Relaxed structures from a DFT study of O on P's site at the In core of the perfect 60° dislocation in InP (F-43m)

They can include metastable forms and reference structures, such as a clean host or a free molecule. Learned potentials proposed many of the starting structures, and made any amorphous part.

The defect in the dipole's cell (In288OP287, charge +1), relaxed in r2SCAN:
576
Lattice="19.6787 -20.5315 -0.9592 23.5939 20.5315 0.4259 0 0 16.707" pbc="T T T"
P 25.792 -0.439 -0.275
In 28.117 0.49 -0.295
In 19.053 -2.976 -0.058
O 31.543 2.877 -0.056
P 16.711 -3.887 0.042
P 23.957 -3.826 -0.045
In 26.367 -2.959 -0.036
P 21.72 -7.243 0.128
P 29.086 -7.169 0.149
In 24.126 -6.388 0.101
P 31.577 -3.562 0.097
P 21.505 -17.525 0.205
In 23.967 -16.648 0.201
P 24.13 -14.08 0.222
In 26.577 -13.246 0.233
P 26.638 -10.656 0.198
In 21.776 -9.804 0.201
In 29.071 -9.79 0.228
In 16.897 -6.428 0.206
In 31.511 -6.226 0.206
P 11.421 -0.631 0.236
In 16.78 -16.672 0.267
P 16.931 -14.122 0.324
In 19.334 -13.232 0.256
P 19.374 -10.677 0.257
In 14.592 -9.875 0.384
P 14.54 -7.342 0.4
In 34.175 -2.957 0.401
P 12.207 -10.764 0.514
In 12.063 -3.083 0.451
In 33.361 3.935 0.546
In 9.825 -6.611 0.634
P 34.975 -0.454 0.608
P 42.132 -0.463 0.576
In 37.493 0.443 0.582
P 7.409 -7.33 0.759
P 9.801 -4.124 0.798
P 37.949 2.968 0.751
In 35.776 7.244 0.849
In 5.355 -2.927 0.926
P 33.346 6.435 0.94
P 6.038 -0.443 1.136
In 1.316 0.474 1.101
In 31.012 10.688 1.095
In 8.574 0.391 1.164
P 9.208 2.906 1.195
In 28.643 7.345 1.196
P 28.619 9.869 1.213
In 11.791 3.609 1.286
P 11.767 6.258 1.265
P 26.296 6.439 1.34
In 14.182 7.209 1.336
P 14.202 9.827 1.271
In 16.639 10.667 1.338
In 23.875 10.701 1.323
P 16.722 13.253 1.331
P 23.947 13.256 1.349
In 26.341 14.159 1.296
In 26.475 3.906 1.445
P 19.11 6.389 1.404
In 21.51 7.255 1.397
P 21.48 9.816 1.357
In 19.168 14.089 1.372
P 19.396 16.655 1.427
P 26.541 16.707 1.388
In 21.856 17.548 1.432
P 14.924 -0.557 1.473
P 16.857 2.954 1.462
P 24.135 2.971 1.513
In 19.263 3.824 1.501
In 17.265 0.403 1.647
In 30.67 2.164 1.72
P 22.173 -0.455 1.754
P 29.614 -0.172 1.787
In 24.534 0.439 1.772
P 20.288 -3.847 2.049
In 22.671 -2.983 2.016
P 27.75 -3.696 2.089
In 15.501 -3.007 2.11
In 30.21 -2.783 2.136
P 25.404 -7.199 2.199
In 20.484 -6.399 2.208
In 27.828 -6.307 2.219
P 17.914 -17.568 2.333
In 20.343 -16.648 2.295
P 20.514 -14.091 2.336
In 22.937 -13.214 2.309
P 30.271 -10.716 2.327
P 22.998 -10.645 2.289
In 18.169 -9.828 2.345
In 25.422 -9.784 2.278
P 18.104 -7.28 2.293
P 32.725 -7.158 2.317
In 15.758 -13.253 2.412
P 15.781 -10.714 2.461
In 13.358 -6.487 2.5
In 35.2 -6.403 2.458
P 13.222 -3.968 2.514
P 35.387 -3.818 2.499
In 11.038 -9.92 2.62
In 37.906 -3.002 2.558
P 11.01 -7.413 2.7
P 38.542 -0.486 2.683
In 41.01 0.433 2.667
In 34.41 0.712 2.737
P 34.231 3.185 2.838
In 36.765 3.909 2.798
In 6.284 -6.435 2.866
In 8.775 -3.167 2.915
P 36.941 6.426 2.933
P 6.373 -3.902 2.995
In 32.236 7.333 3.072
P 2.445 -0.424 3.181
In 4.917 0.469 3.219
P 5.473 3.001 3.245
P 32.213 9.849 3.152
P 9.528 -0.727 3.284
In 7.985 3.804 3.279
P 8.098 6.391 3.285
P 29.837 6.562 3.288
In 10.564 7.191 3.34
In 12.999 10.743 3.344
In 27.438 10.734 3.31
In 13.56 0.261 3.436
P 13.136 2.843 3.397
P 15.447 6.37 3.441
In 25.096 7.295 3.435
P 17.857 9.808 3.433
P 25.061 9.841 3.405
In 20.276 10.665 3.446
P 27.479 13.269 3.37
In 22.776 14.116 3.445
In 15.552 3.781 3.517
In 29.781 4.085 3.459
P 22.726 6.4 3.491
In 17.869 7.231 3.483
P 20.361 13.231 3.456
P 23.006 16.672 3.512
In 25.429 17.595 3.488
P 20.52 2.969 3.608
P 27.53 3.019 3.605
In 22.898 3.847 3.584
P 18.547 -0.456 3.779
In 20.918 0.426 3.804
In 28.131 0.514 3.798
P 25.804 -0.452 3.872
P 23.948 -3.836 4.127
In 19.055 -2.973 4.117
In 26.356 -2.97 4.145
P 16.713 -3.879 4.217
P 21.714 -7.249 4.301
P 29.087 -7.172 4.324
In 24.12 -6.397 4.274
P 31.573 -3.557 4.298
P 21.506 -17.528 4.371
In 16.736 -16.675 4.396
In 23.968 -16.649 4.373
P 24.129 -14.081 4.395
In 19.321 -13.238 4.423
In 26.577 -13.247 4.406
P 19.367 -10.682 4.427
P 26.638 -10.658 4.372
In 21.77 -9.81 4.372
In 29.072 -9.793 4.4
In 16.905 -6.416 4.38
In 31.512 -6.226 4.382
P 11.424 -0.635 4.416
P 16.915 -14.126 4.489
In 14.615 -9.846 4.564
P 14.548 -7.319 4.577
In 12.065 -3.087 4.623
In 34.176 -2.931 4.573
P 12.233 -10.71 4.697
P 42.137 -0.468 4.743
In 9.825 -6.615 4.807
In 37.473 0.439 4.792
P 7.412 -7.338 4.929
P 34.941 -0.426 4.866
P 37.89 2.974 4.862
P 9.803 -4.127 4.972
In 5.357 -2.926 5.102
In 33.364 4.079 5.129
In 35.838 7.31 5.055
P 33.42 6.575 5.159
P 6.04 -0.442 5.311
In 8.576 0.392 5.341
In 1.319 0.47 5.27
In 31.015 10.677 5.262
P 9.211 2.907 5.372
P 31.037 3.216 5.441
P 11.769 6.259 5.442
In 28.625 7.38 5.393
P 14.203 9.827 5.448
P 28.609 9.897 5.392
In 11.795 3.611 5.463
P 26.284 6.441 5.53
In 14.184 7.208 5.513
P 21.482 9.814 5.535
In 16.641 10.665 5.516
In 23.876 10.701 5.501
P 16.724 13.252 5.509
P 23.948 13.256 5.526
In 19.171 14.087 5.547
In 26.341 14.16 5.471
P 16.856 2.955 5.639
P 19.11 6.388 5.582
In 21.51 7.252 5.578
P 19.4 16.652 5.601
P 26.542 16.707 5.564
In 21.86 17.544 5.608
P 14.924 -0.553 5.651
P 24.048 2.954 5.717
In 19.262 3.823 5.678
In 26.361 3.901 5.671
In 17.265 0.404 5.825
P 22.176 -0.461 5.923
In 24.541 0.43 5.925
P 29.305 -0.412 5.971
P 20.287 -3.846 6.224
In 22.669 -2.987 6.191
P 27.682 -3.798 6.267
In 15.503 -3.002 6.287
In 30.118 -2.885 6.334
P 25.372 -7.238 6.375
In 20.489 -6.396 6.384
In 27.793 -6.376 6.399
In 31.367 0.888 6.364
P 17.895 -17.559 6.47
In 20.329 -16.652 6.452
P 20.505 -14.096 6.504
In 22.928 -13.226 6.481
P 22.983 -10.661 6.463
P 30.27 -10.716 6.502
In 18.186 -9.815 6.523
In 25.406 -9.813 6.454
P 18.109 -7.27 6.468
P 32.725 -7.157 6.494
In 15.799 -13.224 6.598
P 15.803 -10.69 6.639
In 35.198 -6.396 6.631
In 13.363 -6.474 6.68
P 13.222 -3.956 6.694
P 35.385 -3.812 6.668
In 37.904 -3.007 6.731
In 11.047 -9.899 6.806
In 41.021 0.438 6.831
P 11.014 -7.394 6.88
P 38.565 -0.496 6.851
In 6.287 -6.436 7.037
In 34.023 0.695 7.021
In 36.95 3.935 7.021
In 8.778 -3.168 7.09
P 34.564 3.166 7.127
P 37.005 6.456 7.12
P 6.375 -3.902 7.169
In 32.241 7.389 7.275
P 32.215 9.897 7.342
P 2.446 -0.424 7.354
In 4.917 0.47 7.392
P 5.473 3.001 7.417
P 9.524 -0.726 7.461
In 7.985 3.804 7.453
In 29.846 4.112 7.476
P 8.097 6.391 7.46
P 29.842 6.609 7.47
In 10.563 7.191 7.516
In 12.998 10.744 7.52
In 27.433 10.749 7.494
P 27.478 13.282 7.549
In 13.562 0.262 7.615
P 13.139 2.845 7.576
P 15.448 6.37 7.62
In 25.092 7.303 7.621
P 17.86 9.806 7.609
P 25.059 9.849 7.588
In 20.279 10.664 7.625
P 20.362 13.231 7.633
In 22.778 14.115 7.623
P 27.606 3.025 7.732
In 15.557 3.782 7.698
P 22.722 6.401 7.676
In 17.871 7.229 7.662
P 23.008 16.671 7.689
In 25.43 17.594 7.665
P 20.494 2.963 7.799
In 22.861 3.847 7.792
P 18.55 -0.456 7.955
In 20.925 0.423 7.979
In 28.06 0.511 8.027
P 25.752 -0.468 8.062
P 23.935 -3.844 8.306
In 19.056 -2.973 8.294
In 26.343 -2.987 8.32
P 16.714 -3.876 8.394
P 21.502 -17.523 8.534
In 23.965 -16.65 8.543
P 26.635 -10.665 8.549
P 21.711 -7.251 8.48
P 29.086 -7.186 8.503
In 24.116 -6.404 8.453
P 31.572 -3.566 8.47
In 16.821 -16.671 8.593
P 24.126 -14.083 8.57
In 26.575 -13.252 8.583
In 19.343 -13.231 8.604
P 19.376 -10.677 8.607
In 21.776 -9.81 8.552
In 29.071 -9.802 8.579
In 16.909 -6.413 8.557
In 31.511 -6.228 8.561
P 11.421 -0.627 8.593
P 16.947 -14.12 8.671
In 14.623 -9.839 8.741
P 14.552 -7.313 8.755
In 12.065 -3.078 8.805
In 34.197 -2.908 8.753
P 12.243 -10.706 8.875
P 42.143 -0.462 8.911
In 37.489 0.436 8.95
In 9.828 -6.604 8.987
P 35.029 -0.436 9.012
P 7.412 -7.318 9.112
P 38.021 2.954 9.074
P 9.804 -4.118 9.152
In 33.443 4.07 9.237
In 35.853 7.313 9.226
In 5.356 -2.927 9.277
P 33.437 6.573 9.333
In 1.322 0.474 9.443
P 31.1 3.168 9.439
In 31.013 10.701 9.449
P 6.034 -0.441 9.489
In 8.568 0.391 9.517
P 9.206 2.906 9.549
In 11.791 3.609 9.64
P 11.766 6.258 9.618
In 28.63 7.405 9.567
P 14.202 9.827 9.624
P 28.608 9.918 9.576
P 26.298 6.439 9.702
In 14.181 7.208 9.69
P 21.483 9.816 9.717
In 16.639 10.665 9.689
In 23.878 10.703 9.686
P 16.724 13.25 9.679
P 23.948 13.258 9.708
In 19.169 14.089 9.721
In 26.342 14.161 9.655
P 26.541 16.709 9.745
P 14.929 -0.55 9.828
P 16.859 2.958 9.825
In 26.414 3.895 9.812
P 19.112 6.39 9.765
In 21.513 7.255 9.763
P 19.4 16.654 9.775
In 21.859 17.549 9.781
P 24.088 2.962 9.887
In 19.265 3.825 9.876
In 17.271 0.407 10.002
P 22.169 -0.459 10.109
In 24.53 0.432 10.123
P 29.321 -0.4 10.151
P 20.285 -3.844 10.403
P 27.682 -3.796 10.442
In 22.666 -2.985 10.37
In 31.432 0.862 10.449
In 15.506 -2.999 10.465
In 30.118 -2.883 10.497
In 20.369 -16.648 10.639
P 22.988 -10.658 10.643
In 25.41 -9.811 10.631
P 18.111 -7.268 10.646
P 25.373 -7.237 10.553
In 20.49 -6.394 10.562
In 27.794 -6.375 10.573
P 17.956 -17.565 10.666
P 20.52 -14.091 10.688
In 22.938 -13.222 10.662
P 30.269 -10.721 10.682
In 18.192 -9.812 10.7
P 32.724 -7.162 10.672
In 15.812 -13.223 10.771
P 15.809 -10.688 10.815
In 35.199 -6.406 10.803
P 35.396 -3.83 10.837
In 13.366 -6.47 10.857
P 13.225 -3.952 10.872
In 37.909 -3.001 10.907
In 11.051 -9.895 10.978
P 38.598 -0.498 11.013
In 41.04 0.438 11.009
P 11.017 -7.391 11.057
In 34.082 0.662 11.136
In 6.284 -6.428 11.219
In 36.988 3.931 11.175
P 6.372 -3.895 11.349
In 8.775 -3.165 11.269
P 34.608 3.146 11.256
P 37.02 6.453 11.29
In 32.257 7.389 11.437
P 2.438 -0.417 11.535
In 29.894 4.083 11.476
P 32.22 9.897 11.517
P 9.524 -0.723 11.638
In 4.911 0.471 11.572
P 5.463 3.002 11.596
In 7.978 3.802 11.631
P 8.094 6.388 11.638
P 29.863 6.584 11.615
In 10.561 7.188 11.694
In 12.996 10.742 11.697
In 27.437 10.744 11.685
P 27.479 13.279 11.734
In 13.561 0.261 11.79
P 13.133 2.844 11.753
P 15.445 6.371 11.797
In 17.867 7.234 11.839
In 25.11 7.289 11.798
P 17.856 9.811 11.786
P 25.065 9.839 11.769
In 20.274 10.67 11.802
P 20.359 13.236 11.81
In 22.775 14.123 11.801
In 25.427 17.6 11.843
P 27.652 3.03 11.888
In 15.549 3.783 11.876
P 22.736 6.4 11.856
P 23.003 16.68 11.867
P 20.539 2.975 11.984
In 22.923 3.848 11.982
P 18.553 -0.45 12.136
P 25.788 -0.452 12.243
In 20.926 0.43 12.164
In 28.108 0.522 12.223
P 23.941 -3.836 12.483
In 19.059 -2.968 12.473
In 26.35 -2.975 12.495
In 24.12 -6.397 12.63
P 16.718 -3.873 12.572
P 31.574 -3.561 12.638
P 21.504 -17.522 12.735
In 23.966 -16.649 12.732
P 26.637 -10.662 12.728
In 21.778 -9.805 12.73
P 21.715 -7.246 12.658
P 29.087 -7.182 12.679
In 16.912 -6.41 12.735
In 31.511 -6.222 12.736
In 16.848 -16.668 12.764
P 24.129 -14.082 12.752
In 26.577 -13.25 12.763
In 19.346 -13.228 12.783
P 19.378 -10.674 12.786
In 29.072 -9.798 12.757
P 11.421 -0.627 12.769
P 16.95 -14.117 12.852
In 14.627 -9.837 12.913
P 14.555 -7.31 12.932
In 34.2 -2.929 12.912
P 12.247 -10.703 13.047
In 12.065 -3.079 12.983
P 35.078 -0.478 13.135
P 42.136 -0.458 13.104
In 37.522 0.431 13.103
In 9.828 -6.607 13.164
P 38.055 2.95 13.234
P 7.411 -7.32 13.288
P 9.804 -4.121 13.328
In 33.488 4.067 13.331
In 35.863 7.316 13.387
In 5.354 -2.924 13.458
P 31.147 3.164 13.45
P 33.451 6.569 13.498
In 1.318 0.476 13.63
In 31.014 10.7 13.619
P 6.032 -0.439 13.667
In 8.567 0.392 13.695
P 9.203 2.906 13.726
In 28.664 7.355 13.734
In 11.788 3.609 13.817
P 11.764 6.258 13.797
P 14.201 9.827 13.802
P 28.623 9.878 13.752
In 26.34 14.164 13.833
P 19.11 6.391 13.937
P 26.321 6.427 13.884
In 14.18 7.209 13.867
In 21.51 7.257 13.932
P 21.48 9.819 13.89
In 16.638 10.668 13.868
In 23.874 10.705 13.856
P 16.722 13.253 13.86
P 23.946 13.26 13.882
In 19.167 14.092 13.901
P 26.539 16.712 13.922
P 14.926 -0.553 14.004
P 16.858 2.957 13.996
In 19.264 3.826 14.039
In 26.533 3.888 14.023
P 19.397 16.657 13.957
In 21.856 17.553 13.963
P 24.178 2.979 14.083
In 17.267 0.406 14.179
P 22.188 -0.447 14.287
In 24.554 0.44 14.297
P 29.381 -0.34 14.358
In 22.676 -2.976 14.549
P 20.294 -3.839 14.582
P 27.699 -3.771 14.615
In 15.504 -3.002 14.643
P 25.381 -7.226 14.73
In 20.493 -6.39 14.741
In 27.801 -6.355 14.746
In 30.134 -2.836 14.66
In 31.474 0.991 14.721
In 20.345 -16.649 14.832
In 22.935 -13.221 14.841
P 22.989 -10.654 14.821
In 25.412 -9.803 14.808
P 18.113 -7.267 14.825
P 32.725 -7.158 14.848
P 17.916 -17.558 14.875
P 20.514 -14.091 14.87
In 15.804 -13.22 14.949
P 30.27 -10.715 14.861
In 18.19 -9.812 14.879
P 15.805 -10.688 14.993
In 13.366 -6.475 15.034
In 35.199 -6.401 14.986
P 13.224 -3.957 15.049
P 35.386 -3.818 15.023
In 37.902 -3.005 15.089
In 11.056 -9.896 15.151
P 11.017 -7.394 15.234
P 38.568 -0.494 15.207
In 41.024 0.442 15.2
In 34.108 0.619 15.208
P 34.681 3.092 15.319
In 37.032 3.944 15.322
In 6.284 -6.434 15.397
In 8.774 -3.168 15.445
P 6.372 -3.901 15.526
In 30.076 4.074 15.549
P 37.009 6.457 15.466
In 32.265 7.413 15.588
P 2.44 -0.419 15.716
P 32.223 9.91 15.692
P 9.523 -0.727 15.813
In 4.913 0.471 15.753
P 5.47 3.002 15.778
In 7.982 3.805 15.81
P 8.096 6.391 15.817
P 29.896 6.552 15.813
In 27.441 10.732 15.848
P 13.134 2.842 15.928
In 10.562 7.192 15.872
P 25.062 9.843 15.936
In 12.997 10.745 15.875
P 27.48 13.268 15.905
In 13.56 0.26 15.966
In 15.55 3.782 16.049
P 15.445 6.37 15.972
P 22.731 6.4 16.022
In 17.867 7.233 16.014
In 25.102 7.296 15.957
P 17.856 9.81 15.963
In 20.274 10.669 15.977
P 20.358 13.236 15.987
In 22.774 14.12 15.977
P 23.004 16.677 16.044
In 25.426 17.599 16.021
P 20.527 2.97 16.144
P 27.831 3.045 16.136
In 22.905 3.847 16.128
P 18.55 -0.457 16.31
In 20.922 0.426 16.336
